At the r²SCAN level, an O atom (neighbours In at 2.02 Å (which has 4 O), In at 2.10 Å (6 O), In at 2.12 Å (4 O); 3.11 Å from the defect) at an O vacancy (charge +1; the missing O was bonded to 3 In and 1 Ga; nearest metals In at 2.1 Å, In at 2.1 Å, Ga at 2.4 Å, In at 2.6 Å and In at 3.6 Å) in amorphous In-Ga oxide (In:Ga = 3:1) (remark: a learned potential made the glass; it may ionize in a larger cell; this form is never the stable one in HSE06) shows an atomic s spin population ρ_s in the PAW sphere of 0.005 electrons and a spin-up minus spin-down p occupancy of the atom's PAW sphere of 0.036 electrons. According to LAK on r2SCAN geometries, a Zn atom (neighbours O at 1.97, 2.01, 2.05 and 2.06 Å; nearest metal Zn at 2.79 Å; 4.61 Å from the defect) at an O vacancy (charge +1; the missing O was bonded to 1 Ga and 3 Zn; nearest metals Ga at 1.9 Å, Zn at 2.1 Å, Zn at 2.8 Å, Zn at 3.1 Å and Ga at 3.3 Å) in a-InGaZnO4 (cooling rate 3 K/ps) (remark: a learned potential made the glass; it may ionize in a larger cell; this form is never the stable one in HSE06) has an atomic s spin population ρ_s in the PAW sphere of 0.003 electrons, a spin-up minus spin-down p occupancy of the atom's PAW sphere of 0.002 electrons and a l = 2 spin population in the atom's PAW augmentation sphere of 0.002 electrons. At the r²SCAN level, an H atom (neighbours Zn at 1.74 Å (which has 5 O); nearest O at 2.42 and 2.48 Å) with the most spin in its sphere at interstitial H (charge 0; as H on metal; nearest metals Zn at 1.7 Å, In at 2.7 Å, In at 2.9 Å, Zn at 2.9 Å and In at 3.5 Å) in amorphous In-Ga-Zn oxide (In:Ga:Zn = 5:1:3) (remark: a learned potential made the glass; the structure isn't a minimum in HSE06; this form is never the stable one in HSE06) shows an atomic s spin population ρ_s in the PAW sphere of 0.260 electrons. According to LAK on r2SCAN geometries, an O atom (neighbours Ga at 1.87 Å (which has 4 O), Ga at 1.88 Å (4 O), Ga at 1.89 Å (4 O); 2.96 Å from the defect) at an O vacancy holding one H (charge 0; as H on metal; the missing O was bonded to 2 Ga and 1 Zn; nearest metals Ga at 1.8 Å, Zn at 2.0 Å, Ga at 2.2 Å, Ga at 2.6 Å and Ga at 2.8 Å) in amorphous Ga-Zn-O with Ga:Zn = 5:1 (remark: a learned potential made the glass; this form is never the stable one in HSE06) has an atomic s spin population ρ_s in the PAW sphere of 0.010 electrons and a spin-up minus spin-down p occupancy of the atom's PAW sphere of 0.038 electrons.